DFT results

Task: estimate the r²SCAN result for LaFe₅P₃ (Cmcm).
Answer: calculated density 6.54 g cm⁻³, E_hull (compound itself excluded from the hull) 25 meV atom⁻¹, cohesive energy 4.76 eV per atom and N(EF) 0.51 per eV per atom

Task: estimate the r2SCAN+D4 result for La₂PtBiSb (R3m).
Answer: magnetic moment 0.0 Bohr magnetons per atom